Computed values

At the r²SCAN+rVV10 level, Ba2BiSbTe5 (Cmc2_1) shows an EF-referenced center of mass of the occupied Sb 5s partial DOS of -9.55 eV, a per-atom electron population of the occupied Sb(5p) states of 2.8, a per-atom electron population of the occupied Te(5s) states of 1.9, an EF-referenced center of mass of the occupied Te 5s partial DOS of -11.37 eV, a per-atom electron population of the occupied Te(5p) states of 4.8 and an EF-referenced center of mass of the occupied Te 5p partial DOS of -2.85 eV.
According to r²SCAN+rVV10, La6As3P2Se (C2/m) has an EF-referenced center of mass of the occupied As 4p partial DOS of -2.19 eV, a per-atom electron population of the occupied P(3p) states of 3.9, an EF-referenced center of mass of the occupied P 3p partial DOS of -2.27 eV, a per-atom electron population of the occupied Se(4p) states of 4.5 and an EF-referenced center of mass of the occupied Se 4p partial DOS of -3.98 eV.
According to r2SCAN, LaCu4As3 (P4/mmm) has an EF-referenced center of mass of the occupied As 4s partial DOS of -11.55 eV, a per-atom electron population of the occupied As(4p) states of 4.0 and an EF-referenced center of mass of the occupied As 4p partial DOS of -3.71 eV.
According to r²SCAN+rVV10, CaYbAsCl (R3m) has an EF-referenced center of mass of the occupied As 4p partial DOS of -2.59 eV, a per-atom electron population of the occupied Cl(3p) states of 5.5 and an EF-referenced center of mass of the occupied Cl 3p partial DOS of -6.92 eV.
According to r²SCAN+rVV10, Ba2BiS3 (Immm) has an EF-referenced center of mass of the occupied S 3p partial DOS of -2.41 eV.
According to r²SCAN+rVV10, La3Sb2S (Immm) has an EF-referenced center of mass of the occupied Sb 5p partial DOS of -2.36 eV, a per-atom electron population of the occupied S(3p) states of 4.6 and an EF-referenced center of mass of the occupied S 3p partial DOS of -4.27 eV.
At the r2SCAN level, La2Ni4PdP3 (P-4m2) shows an EF-referenced center of mass of the occupied Pd 4d partial DOS of -3.23 eV, a per-atom electron population of the occupied P(3p) states of 3.8 and an EF-referenced center of mass of the occupied P 3p partial DOS of -4.20 eV.
According to r2SCAN, Cu2Ge2AsP3 (C2) has an EF-referenced center of mass of the occupied As 4s partial DOS of -10.90 eV, a per-atom electron population of the occupied As(4p) states of 3.6, an EF-referenced center of mass of the occupied As 4p partial DOS of -3.15 eV, a per-atom electron population of the occupied P(3p) states of 3.8 and an EF-referenced center of mass of the occupied P 3p partial DOS of -3.44 eV.
According to r²SCAN+rVV10, K2PuSnTe4 (P2/m) has an EF-referenced center of mass of the occupied Sn 5s partial DOS of -6.11 eV, a per-atom electron population of the occupied Sn(5p) states of 2.0, a per-atom electron population of the occupied Te(5s) states of 1.7, an EF-referenced center of mass of the occupied Te 5s partial DOS of -10.57 eV, a per-atom electron population of the occupied Te(5p) states of 4.6 and an EF-referenced center of mass of the occupied Te 5p partial DOS of -2.00 eV.
At the r2SCAN level, K2Mn2US6 (C2/m) shows an EF-referenced center of mass of the occupied U 5f partial DOS of -1.35 eV, a per-atom electron population of the occupied S(3p) states of 4.8 and an EF-referenced center of mass of the occupied S 3p partial DOS of -2.90 eV.
According to r²SCAN+rVV10, Hf2Zr3P2Te4 (R-3m) has an EF-referenced center of mass of the occupied Te 5s partial DOS of -11.80 eV, a per-atom electron population of the occupied Te(5p) states of 4.3 and an EF-referenced center of mass of the occupied Te 5p partial DOS of -3.53 eV.
According to r²SCAN+rVV10, La6Bi2PTe3 (C2/m) has an EF-referenced center of mass of the occupied Te 5p partial DOS of -3.71 eV.
At the r²SCAN+rVV10 level, InMo3Se3 (P63/m) shows an EF-referenced center of mass of the occupied Se 4p partial DOS of -4.10 eV.
According to r2SCAN, La2FeC2 (C2/m) has an EF-referenced center of mass of the occupied C 2p partial DOS of -2.55 eV.
At the r²SCAN+rVV10 level, La4Bi2AsP (P2/m) shows an EF-referenced center of mass of the occupied P 3p partial DOS of -2.06 eV.
At the r²SCAN+rVV10 level, LiBaUSe3 (P2_1/m) shows an EF-referenced center of mass of the occupied Se 4p partial DOS of -3.58 eV.
At the r²SCAN+rVV10 level, Ag2PbAuBr8 (P2/m) shows an EF-referenced center of mass of the occupied Au 5d partial DOS of -4.59 eV, a per-atom electron population of the occupied Br(4p) states of 5.4 and an EF-referenced center of mass of the occupied Br 4p partial DOS of -2.58 eV.
At the r2SCAN level, Ir4InSb12 (Im-3) shows an EF-referenced center of mass of the occupied Sb 5s partial DOS of -10.12 eV, a per-atom electron population of the occupied Sb(5p) states of 3.2 and an EF-referenced center of mass of the occupied Sb 5p partial DOS of -3.98 eV.
At the r2SCAN level, DyFe2SiC (Cmcm) shows an EF-referenced center of mass of the occupied C 2p partial DOS of -3.57 eV.
According to r²SCAN+rVV10, Y8AsTe4Se3 (R-3m) has an EF-referenced center of mass of the occupied Te 5s partial DOS of -12.67 eV, a per-atom electron population of the occupied Te(5p) states of 4.6, an EF-referenced center of mass of the occupied Te 5p partial DOS of -4.26 eV, a per-atom electron population of the occupied Se(4p) states of 4.5 and an EF-referenced center of mass of the occupied Se 4p partial DOS of -5.35 eV.
According to r²SCAN+rVV10, BaCuNpSe4 (P2_1/m) has an EF-referenced center of mass of the occupied Np 5f partial DOS of -1.17 eV, a per-atom electron population of the occupied Se(4p) states of 4.7 and an EF-referenced center of mass of the occupied Se 4p partial DOS of -2.84 eV.
According to r²SCAN+rVV10, Pu3BrCl7 (P3m1) has an EF-referenced center of mass of the occupied Cl 3p partial DOS of -4.80 eV.
At the r2SCAN level, ThRu2SiC (Cmcm) shows an EF-referenced center of mass of the occupied Si 3p partial DOS of -3.66 eV, a per-atom electron population of the occupied C(2p) states of 2.9 and an EF-referenced center of mass of the occupied C 2p partial DOS of -4.46 eV.
At the r²SCAN+rVV10 level, Cs5NpSe6 (C2/m) shows an EF-referenced center of mass of the occupied Se 4p partial DOS of -1.27 eV.
According to r²SCAN+rVV10, CoNb2Se4S2 (C2/m) has an EF-referenced center of mass of the occupied S 3p partial DOS of -3.56 eV.
According to r2SCAN, NpCuAs2 (P4/nmm) has an EF-referenced center of mass of the occupied As 4s partial DOS of -11.09 eV, a per-atom electron population of the occupied As(4p) states of 3.5 and an EF-referenced center of mass of the occupied As 4p partial DOS of -3.32 eV.
At the r2SCAN level, Cu2InS3 (Fdd2) shows an EF-referenced center of mass of the occupied S 3p partial DOS of -3.64 eV.
At the r²SCAN+rVV10 level, Y5BiTe4 (I4/mmm) shows an EF-referenced center of mass of the occupied Te 5s partial DOS of -12.99 eV, a per-atom electron population of the occupied Te(5p) states of 4.5 and an EF-referenced center of mass of the occupied Te 5p partial DOS of -4.69 eV.
At the r²SCAN+rVV10 level, BiScSe2 (R-3m) shows an EF-referenced center of mass of the occupied Se 4p partial DOS of -2.95 eV.
At the r²SCAN+rVV10 level, Ba2GaBiSb (Pmmn) shows an EF-referenced center of mass of the occupied Bi 6s partial DOS of -10.85 eV, a per-atom electron population of the occupied Bi(6p) states of 4.0, an EF-referenced center of mass of the occupied Bi 6p partial DOS of -2.19 eV, a per-atom electron population of the occupied Sb(5s) states of 1.7, an EF-referenced center of mass of the occupied Sb 5s partial DOS of -9.01 eV and a per-atom electron population of the occupied Sb(5p) states of 4.5.
According to r²SCAN+rVV10, La4BiAsSe2 (P2/m) has an EF-referenced center of mass of the occupied Se 4p partial DOS of -4.26 eV.
According to r²SCAN+rVV10, Rb3Np3SnSe8 (P2/m) has an EF-referenced center of mass of the occupied Sn 5s partial DOS of -6.30 eV, a per-atom electron population of the occupied Sn(5p) states of 1.8, a per-atom electron population of the occupied Se(4p) states of 4.7 and an EF-referenced center of mass of the occupied Se 4p partial DOS of -2.59 eV.